Within HSE06 hybrid DFT, SrCaZnP2 in Cmc2_1 (-2% (001) biaxial strain) is found to have a longest distance from P to its first shell of neighbours of 3.088 Å and a strain normal to the (001) plane of 2.206 %.